Task: estimate the ωB97M-V//ωB97X-D3(BJ) result for the dissociation of gaseous GaClI⁺ into GaCl and I⁺ (remark: not checked against measurements).
Answer: energy of dissociation at 0 K 3.34 eV

Task: estimate the ωB97M-V//ωB97X-D3(BJ) result for the gas-phase reaction TaCl5 + HCOOH → Ta(HCOO)Cl4 + HCl (remark: this method missed its lab check on activation energies).
Answer: activation enthalpy ΔH‡ at 298 K for the singlet pathway from isolated reactants -6.7 kJ mol⁻¹

Task: estimate the r²SCAN+rVV10 with HSE06 band edges result for a P-on-Se substitution in cristobalite-like GeSe2 in No. 122 (remark: such peaks were too low in GaN; this method missed its lab check on levels).
Answer: luminescence peak if a centre of charge 0 captures an electron radiatively 0.96 eV

Q: What does r²SCAN give for Mo-site Fe at the energy barrier top for 1/2[11-1] shear on (112) in Mo in No. 229?
A: The Bader charge of Fe at the site nearest the fault plane is -0.11 e, the nearest-neighbour distance of Fe at the site closest to the fault plane is 2.629 Å, the Bader charge on Fe in the bulk-like region far from the fault is 0.00 e, the shortest interatomic distance to Fe at a site far from the fault is 2.722 Å and the relaxation volume far from the fault is -2.8 Å3.